Hf0.5Zr0.5O2 in the monoclinic P21/c phase with cation-site fractions of 3.12% Al and 3.12% Ga and a compensating O-site vacancy fraction of 1.56%, unstressed, disorder represented by a single Hf15Zr15AlGaO63 quasirandom cell by HSE06 (remark: not checked against measurements) → calculated band gap (counting any defect levels) 5.40 eV
HfO2:Sn (non-polar orthorhombic, Pbcn) with Sn at 6.25% of cation sites and 1.56% uncompensated vacancies on the O sites, unstressed, disorder represented by a single Hf30Sn2O63 quasirandom cell by HSE06 on r2SCAN+rVV10 geometries (remark: not checked against measurements) → calculated band gap (counting any defect levels) 4.27 eV
Zn/Si co-doped zinc-blende Al0.75Sc0.25N (8.33% Zn and 8.33% Si, as fractions of cation sites), unstressed, disorder represented by a single Al28Sc12Si4Zn4N48 quasirandom cell by LDA (remark: the same calculation in HSE06 missed its lab check) → calculated band gap (counting any defect levels) 2.02 eV
antipolar o-Hf0.5Zr0.5O2 (Pbca) containing 3.12% Y and 3.12% Sc on a cation basis plus compensating V_O on 1.56% of the O sublattice, unstressed, disorder represented by a single Hf15Zr15YScO63 quasirandom cell by r2SCAN+rVV10 (remark: not checked against measurements) → calculated band gap (counting any defect levels) 3.98 eV
ZrO2:In (Pca2₁, 12.5% cation-site substitution, 3.12% of O sites vacant for charge balance), zero stress, one Zr28In4O62 SQS supercell, coherent switching, oxygen moving across the cation planes, Pbcm pathway by HSE06 on r2SCAN+rVV10 geometries → calculated band gap (at the transition state) 4.73 eV
multilayer WSe2 (layers: 5, stacking: AbA BcB AbA BaB AbA), site order: bottom to top, uppercase = anion by LDA (remark: not checked against measurements) → calculated band gap 0.95 eV
La,F-codoped polar orthorhombic Hf0.5Zr0.5O2 (Pca2₁) with La on 6.25% of cation sites and F on 3.12% of anion sites, fully relaxed, one Hf15Zr15La2O62F2 SQS, lowest unconstrained polarization switching pathway found for 32 f.u. by HSE06 on r2SCAN+rVV10 geometries (remark: the saddle is unconfirmed) → calculated band gap (at the transition state) 5.84 eV
180° domain wall on the (21-30) plane in wurtzite ZnO, kinked IDB*, kink spacing 2½ cells, migrating by kink motion, +3% biaxial strain perpendicular to the polar axis by HSE06 on r2SCAN+rVV10 geometries (remark: not checked against measurements; small changes of the gap are unreliable) → calculated band gap (of a single domain, on the supercell's k-mesh) 2.51 eV, calculated band gap (with the walls, on the supercell's k-mesh) 2.51 eV, valence band edge relative to the single-domain value 0.01 eV, conduction band edge energy referenced to the single-domain conduction band edge 0.01 eV